Calculations on neutral Mo on the Ni site (site 2 of 2) in Ni2PtMo (Pnma) (32-atom cell, from the pure elements) with PET-OMat-S (machine-learned potential) yield a defect formation enthalpy ΔHf of 0.60 eV.
Calculations on a neutral Ni vacancy (next to 1 Hf, 12 Ni and 1 P) in HfNi11P (C2/m) (26-atom cell, from the pure elements) with MACE-MPA-0 (machine-learned potential) yield a defect formation enthalpy ΔHf of 1.11 eV.
Calculations on a neutral missing Y atom (next to 2 As, 1 Bi and 3 Sb) in Y6As2Sb3Bi (P-1) (36-atom cell, from the pure elements) with DFT-LDA (remark: doubtful: it includes the strain energy of another functional's geometry) yield a defect formation enthalpy ΔHf of 5.25 eV.
With DFT (PBEsol), we obtain for a neutral missing Al atom (12-fold site) in Al5PdY (P4/mmm) (28-atom cell, from the pure elements) a defect formation enthalpy ΔHf of 1.59 eV.
Calculations on neutral interstitial Ir in Ga4Cu3IrSr2 (P-4m2) (30-atom cell, from the pure elements) with DFT-LDA (remark: doubtful: it includes the strain energy of another functional's geometry) yield a defect formation enthalpy ΔHf of 0.41 eV.
With PET-OMat-S (machine-learned potential), we obtain for neutral Nb on the Ta site (site 2 of 4) in MoNb2Ta5C8 (C2/m) (32-atom cell, from the pure elements) a defect formation enthalpy ΔHf of 0.22 eV.
With PET-OMat-S (machine-learned potential), we obtain for a neutral missing Ge atom in Ir2LaGeSi (I4mm) (25-atom cell, from the pure elements) a defect formation enthalpy ΔHf of 2.54 eV.
Calculations on a neutral missing Cs atom in MgLiCsS2 (C2/m) (30-atom cell, from the pure elements) with r2SCAN meta-GGA yield a defect formation enthalpy ΔHf of 3.93 eV.
Calculations on a neutral missing Ir atom in IrFe3 (R-3m) (32-atom cell, Fe-rich) with r2SCAN meta-GGA yield a defect formation enthalpy ΔHf of 1.98 eV.
With r2SCAN meta-GGA, we obtain for a neutral missing Rb atom in Ag3Rb2FrAs2 (R-3m) (32-atom cell, from the pure elements) a defect formation enthalpy ΔHf of 2.14 eV.
With HSE06 hybrid DFT, we obtain for a neutral missing O atom in InY3O (P63/mmc) (30-atom cell, from the pure elements) (remark: doubtful: it includes the strain energy of another functional's geometry) a defect formation enthalpy ΔHf of 6.08 eV.
With SevenNet-l3i5 (machine-learned potential), we obtain for neutral O at an interstitial site in InTi2 (P63/mmc) (36-atom cell, from the pure elements) (remark: doubtful: the cell, or its vacuum, may be too small for this result) a defect formation enthalpy ΔHf of -4.27 eV.
Calculations on a neutral Hf vacancy (next to 3 C and 1 N) in Hf8C3N2 (C2/m) (26-atom cell, from the pure elements) with r2SCAN+SOC (remark: doubtful: it includes the strain energy of another functional's geometry) yield a defect formation enthalpy ΔHf of 4.98 eV.
Calculations on a neutral missing Zr atom (14-fold site) in Cu3RhZr4 (R-3m) (32-atom cell, from the pure elements) with PET-OMat-S (machine-learned potential) yield a defect formation enthalpy ΔHf of 1.79 eV.
Calculations on neutral Ge on the Pd site (14-fold site) in Pd5La2Ge2 (P4/mmm) (36-atom cell, from the pure elements) with DFT (PBEsol) yield a defect formation enthalpy ΔHf of 0.72 eV.
With r2SCAN meta-GGA, we obtain for a neutral missing La atom in RhIr3La2Ge4 (P-4m2) (30-atom cell, from the pure elements) a defect formation enthalpy ΔHf of 4.80 eV.
Calculations on a neutral missing Zn atom (site 1 of 3) in Zn3CdS3Te (Cm) (32-atom cell, from the pure elements) with HSE06 hybrid DFT (remark: doubtful: it includes the strain energy of another functional's geometry) yield a defect formation enthalpy ΔHf of 3.43 eV.
Calculations on a neutral missing Pb atom in Cd2PbSTe2 (P3m1) (24-atom cell, from the pure elements) with PET-OMat-S (machine-learned potential) yield a defect formation enthalpy ΔHf of 2.09 eV.
Calculations on a neutral missing Zn atom (8-fold site) in SnZn3Au4Ca2 (P-4m2) (30-atom cell, from the pure elements) with DFT-LDA (remark: doubtful: it includes the strain energy of another functional's geometry) yield a defect formation enthalpy ΔHf of 1.08 eV.
With r2SCAN meta-GGA, we obtain for a neutral missing La atom (12-fold site) in Ag2La5Sb (I4/mcm) (32-atom cell, from the pure elements) a defect formation enthalpy ΔHf of 1.27 eV.
Calculations on neutral interstitial Tl in TlSbTeO6 (P312) (27-atom cell, from the pure elements) with HSE06 hybrid DFT (remark: doubtful: it includes the strain energy of another functional's geometry) yield a defect formation enthalpy ΔHf of 1.65 eV.
Calculations on neutral In on the Ga site (site 3 of 3) in AlGa3In4Sb8 (Cm) (32-atom cell, from the pure elements) with r2SCAN+rVV10 (remark: doubtful: it includes the strain energy of another functional's geometry) yield a defect formation enthalpy ΔHf of -0.11 eV.
With r2SCAN+SOC, we obtain for neutral Mg on the Rh site in AuPd2RhMg4 (R-3m) (32-atom cell, from the pure elements) (remark: doubtful: it includes the strain energy of another functional's geometry) a defect formation enthalpy ΔHf of 1.07 eV.
Calculations on a neutral Al-on-Co antisite in CoAl3 (Cmcm) (24-atom cell, Al-rich) with vdW-DF-cx (remark: doubtful: it includes the strain energy of another functional's geometry) yield a defect formation enthalpy ΔHf of 0.96 eV.
Calculations on a neutral missing Ir atom in ZnIr2Sr (R-3m) (32-atom cell, from the pure elements) with HSE06 hybrid DFT (remark: doubtful: it includes the strain energy of another functional's geometry) yield a defect formation enthalpy ΔHf of 0.89 eV.
With PET-OMat-S (machine-learned potential), we obtain for neutral In on the Sn site in BiSn2In9 (P4/mmm) (24-atom cell, from the pure elements) (remark: doubtful: it relaxed to a cell whose proportions differ from the given one's by over 8%) a defect formation enthalpy ΔHf of -0.06 eV.
Calculations on neutral interstitial Ge in GeFCl (P1) (36-atom cell, from the pure elements) with SevenNet-0 (machine-learned potential) (remark: doubtful: it includes the strain energy of another functional's geometry) yield a defect formation enthalpy ΔHf of 1.73 eV.
With AM05, we obtain for a neutral missing Te atom in PtGeTe (Pca21) (24-atom cell, from the pure elements) (remark: doubtful: it includes the strain energy of another functional's geometry) a defect formation enthalpy ΔHf of 2.30 eV.
With SOGGA, we obtain for neutral interstitial S in barium zinc oxysulfide (BaZnOS) (Pca21) (32-atom cell, from the pure elements) (remark: doubtful: it includes the strain energy of another functional's geometry) a defect formation enthalpy ΔHf of 0.34 eV.
With WC, we obtain for neutral Ga on the P site (site 1 of 5) in Ga6P5Sb (P3m1) (48-atom cell, from the pure elements) (remark: doubtful: it includes the strain energy of another functional's geometry) a defect formation enthalpy ΔHf of 1.39 eV.
With SevenNet-l3i5 (machine-learned potential), we obtain for a neutral Sc vacancy (site 1 of 3) in Sc5NO5 (C2/m) (33-atom cell, from the pure elements) a defect formation enthalpy ΔHf of 0.97 eV.
Calculations on a neutral missing H atom in GaBaGeH (P3m1) (36-atom cell, from the pure elements) with DFT-LDA (remark: doubtful: it includes the strain energy of another functional's geometry) yield a defect formation enthalpy ΔHf of 0.67 eV.